{"formula": "gaseous IrF(NH2)", "case": "name: amidofluoroiridium", "xc": "binary-encounter-Bethe (BEB) theory on G0W0 levels//ωB97X-D3(BJ)", "remark": "not checked against measurements; a ground state's spin is unsure", "Maxwellian EII rate coefficient at kT_e = 2 eV [m³/s]": 4.6e-16, "Maxwellian EII rate coefficient at kT_e = 3 eV [m³/s]": 3.1e-15, "Maxwellian EII rate coefficient at kT_e = 5 eV [m³/s]": 1.7e-14, "Maxwellian EII rate coefficient at kT_e = 10 eV [m³/s]": 8e-14}
{"formula": "gaseous CoCp(CO)(thf)", "case": "name: carbonyl(cyclopentadienyl)(tetrahydrofuran)cobalt", "xc": "binary-encounter-Bethe (BEB) theory on G0W0 levels//ωB97X-D3(BJ)", "remark": "not checked against measurements; a ground state's spin is unsure", "Maxwellian EII rate coefficient at kT_e = 2 eV [m³/s]": 1.6e-15, "Maxwellian EII rate coefficient at kT_e = 3 eV [m³/s]": 8.8e-15, "Maxwellian EII rate coefficient at kT_e = 5 eV [m³/s]": 4.6e-14, "Maxwellian EII rate coefficient at kT_e = 10 eV [m³/s]": 2.2e-13}